transition-state theory on rev-vdW-DF2//r²SCAN+rVV10 predicts that tetrakis(dimethylamido)hafnium adsorbed on a full inhibitor layer of methoxytrimethylsilane (bound by SiMe3(OMe) + H* → SiC3H9* + CH4O; 2.5 per nm²), less one molecule per cell, on amorphous HfO2 with 6.7 OH per nm² (1.19 nm² cell, gas at 10 Pa) (remark: not checked against measurements; one patch of a glass that a learned potential made; with estimated vibrations) has a log10(equilibrium coverage) of the molecularly adsorbed species at 250 °C, as a fraction of sites and with reactions neglected of -8.1.

transition-state theory on r²SCAN+rVV10 predicts that (1-ethyl-1,4-cyclohexadiene)(ethylbenzene)ruthenium adsorbed on a full inhibitor layer of acetic acid (bound by AcOH + NH2* → C2H3O2* + NH3; 4.3 per nm²) on a-Si3N4 with an areal density of 4.3 per nm² for NH2 and 4.3 per nm² for NH (at a gas pressure of 10 Pa, in a 1.16 nm² simulation cell) (remark: not checked against measurements; crowded by its periodic images; one patch of a glass that a learned potential made; the slab has a lower form; with estimated vibrations) has a log10(equilibrium coverage) of the molecularly adsorbed species at 250 °C, as a fraction of sites and with reactions neglected of -6.8.

transition-state theory on ωB97M-V//r²SCAN+rVV10 predicts that MoO2Cl2 adsorbed on a full inhibitor layer of butyl(dimethylamino)dimethylsilane (bound by SiMe2(nBu)(NMe2) + H* → SiC6H15* + C2H7N; 2.1 per nm²) on amorphous SiO2 surface bearing 4.1 OH groups per nm² (at a gas pressure of 10 Pa, in a 1.45 nm² simulation cell) (remark: not checked against measurements; one patch of a glass that a learned potential made; the slab has a lower form; with estimated vibrations) has a log10(equilibrium coverage) of the molecularly adsorbed species at 400 °C, as a fraction of sites and with reactions neglected of -9.1.

transition-state theory on rev-vdW-DF2//r²SCAN+rVV10 gives bis(cyclopentadienyl)ruthenium adsorbed on a full inhibitor layer of acetylacetone (enol) (bound by Hacac → C5H7O2* + ½ H2; 2.5 per nm²) on clean (0001) surface of ruthenium (at a gas pressure of 10 Pa, in a 1.57 nm² simulation cell) (remark: not checked against measurements; with estimated vibrations) a log10(equilibrium coverage) of the molecularly adsorbed species at 250 °C, as a fraction of sites and with reactions neglected of -6.4.

transition-state theory on optB88-vdW//r²SCAN+rVV10 predicts that H2 adsorbed on a full inhibitor layer of acetylacetone (enol) (bound by Hacac + OH* → C5H7O2* + H2O; 3.6 per nm²) on amorphous Al2O3 surface bearing 7.2 OH groups per nm² (at a gas pressure of 10 Pa, in a 1.11 nm² simulation cell) (remark: r2SCAN+rVV10 missed its lab check on layers' densities and losses; one patch of a glass that a learned potential made; the slab has a lower form) has a log10(equilibrium coverage) of the molecularly adsorbed species at 250 °C, as a fraction of sites and with reactions neglected of -7.6.

transition-state theory on rev-vdW-DF2//r²SCAN+rVV10 predicts that MoCl5 adsorbed on a full inhibitor layer of benzaldehyde (bound by benzaldehyde → C7H5O* + ½ H2; 2.0 per nm²) on clean (110) surface of tungsten (at a gas pressure of 10 Pa, in a 1.48 nm² simulation cell) (remark: not checked against measurements; with estimated vibrations) has a log10(equilibrium coverage) of the molecularly adsorbed species at 400 °C, as a fraction of sites and with reactions neglected of -1.8.

transition-state theory on optB88-vdW//r²SCAN+rVV10 gives MoCl5 adsorbed on a full inhibitor layer of methanethiol (bound by MeSH → CH3S* + ½ H2; 6.2 per nm²) on TiN (100), bare (at a gas pressure of 10 Pa, in a 1.78 nm² simulation cell) (remark: not checked against measurements; it binds more strongly between the inhibitors; its electronic state is in doubt; the adsorbed precursor is ionized, so this holds only at about one per cell; with estimated vibrations) a log10(equilibrium coverage) of the molecularly adsorbed species at 400 °C, as a fraction of sites and with reactions neglected of -3.4.